DFT results

Crystal	Symmetry	Case	Method	Result
famatinite (Cu3SbS4)	-	P-on-Sb substitution, sublattice concentration 1/4	PBEsol	density of states N(E) averaged over approximately E_F ± 0.4 eV 0.265 states/eV per atom
A15 V3Al	-	Mo-on-Al substitution, dopant: Mo, 25%	OFR2	density of states N(E) averaged over approximately E_F ± 0.4 eV 1.175 states/eV per atom; net magnetic moment of the simulation cell (spin only) 0.013 Bohr magnetons; max. atomic spin moment m_s 0.001 Bohr magnetons
Ta5As2P3	P-6m2, No. 187	-	HSE12	density of states N(E) averaged over approximately E_F ± 0.4 eV 0.100 states/eV per atom
La6CO5	C2/m, No. 12	neutral O vacancy (site 3 of 3), 36 atoms per supercell	r2SCAN+rVV10	density of states N(E) averaged over approximately E_F ± 0.4 eV 0.432 states/eV per atom
ScPt4Au	F-43m, No. 216	-	r2SCAN	density of states N(E) averaged over approximately E_F ± 0.4 eV 0.543 states/eV per atom; arithmetic mean of the Voigt and Reuss shear moduli 76.01 GPa; isotropic Young's modulus in the Voigt–Reuss–Hill (VRH) scheme 202.7 GPa; C11 280.0 GPa; C12 164.3 GPa; C44 91.23 GPa
Zr3NbAl12	P4mm, No. 99	-	rev-vdW-DF2	density of states N(E) averaged over approximately E_F ± 0.4 eV 0.303 states/eV per atom
La2Fe2Al2C	C2/m	K substituting for La, 1 in 8	HSE06	density of states N(E) averaged over approximately E_F ± 0.4 eV 0.388 states/eV per atom
Sc3Te2S2	P-1, No. 2	Se-on-S substitution, sublattice concentration 1/10	optB88-vdW	density of states N(E) averaged over approximately E_F ± 0.4 eV 0.351 states/eV per atom
Si7C3Ge4	Cm, No. 8	neutral Ge antisite on the Si site (site 3 of 7), 42 atoms per supercell	GFN1-xTB (tight binding)	density of states N(E) averaged over approximately E_F ± 0.4 eV 0.053 states/eV per atom
Ba2Zn3Ga4Sn	P-4m2, No. 115	neutral Ga vacancy (site 2 of 3), 30 atoms per supercell	HSE06	density of states N(E) averaged over approximately E_F ± 0.4 eV 0.299 states/eV per atom
Hf3TiC2N2	C2/m, No. 12	-	r2SCAN+SOC	density of states N(E) averaged over approximately E_F ± 0.4 eV 0.252 states/eV per atom
Ca2Au3InGa4	P-4m2, No. 115	Zn-on-In substitution, sublattice concentration 1/4	HSE06	density of states N(E) averaged over approximately E_F ± 0.4 eV 0.337 states/eV per atom
Ti3TaWC5	R3m	neutral Ti vacancy (site 2 of 3), 40-atom cell	PBEsol	density of states N(E) averaged over approximately E_F ± 0.4 eV 0.300 states/eV per atom
AlB2	P6/mmm, No. 191	Zn-on-Al substitution, sublattice concentration 1/8	SCAN	density of states N(E) averaged over approximately E_F ± 0.4 eV 0.126 states/eV per atom
Ta2Nb4Si5	C2/c, No. 15	Hf-on-Ta substitution, sublattice concentration 1/8	r2SCAN	density of states N(E) averaged over approximately E_F ± 0.4 eV 0.465 states/eV per atom
CaPt3B	P-6m2, No. 187	neutral Pt vacancy, 30 atoms per supercell	PBEsol	density of states N(E) averaged over approximately E_F ± 0.4 eV 0.232 states/eV per atom
La2PdZn	P2_1/m, No. 11	Al-on-Zn substitution, sublattice concentration 1/8	r2SCAN	density of states N(E) averaged over approximately E_F ± 0.4 eV 0.916 states/eV per atom
PtTa2S6	C2/m, No. 12	-	HSE06+D3(BJ)	density of states N(E) averaged over approximately E_F ± 0.4 eV 0.058 states/eV per atom
HfZr2NbN4	P2/m, No. 10	O-on-N substitution (next to 2 Hf, 1 Nb and 3 Zr), sublattice concentration 1/16	r2SCAN	density of states N(E) averaged over approximately E_F ± 0.4 eV 0.344 states/eV per atom
MgZn2Al2	I4/mmm, No. 139	-	HSE06	density of states N(E) averaged over approximately E_F ± 0.4 eV 0.264 states/eV per atom
Hf7TiC6N2	Cm, No. 8	neutral C antisite on the N site (site 2 of 2), 32 atoms per supercell	PBEsol	density of states N(E) averaged over approximately E_F ± 0.4 eV 0.155 states/eV per atom
VCrFe5	I4mm	-	PBEsol	density of states N(E) averaged over approximately E_F ± 0.4 eV 0.827 states/eV per atom; near-E_F spin polarization 16.27 %; max. atomic spin moment m_s 2.481 Bohr magnetons; energy relative to the composition-weighted average of Cr2Fe5 and V2Fe5 in their I4/mmm forms -12.85 meV/atom
TiCoNiZn	I-4m2, No. 119	Ir-on-Co substitution, sublattice concentration 1/8	HSE12	density of states N(E) averaged over approximately E_F ± 0.4 eV 0.257 states/eV per atom
Fe3Co4NiB4	Cmm2, No. 35	Zn-on-Fe substitution (next to 4 B, 8 Co, 1 Fe and 2 Ni), sublattice concentration 1/9	r2SCAN+rVV10	density of states N(E) averaged over approximately E_F ± 0.4 eV 0.548 states/eV per atom; near-E_F spin polarization -53.70 %; net magnetic moment of the simulation cell (spin only) 34.92 Bohr magnetons; max. atomic spin moment m_s 2.625 Bohr magnetons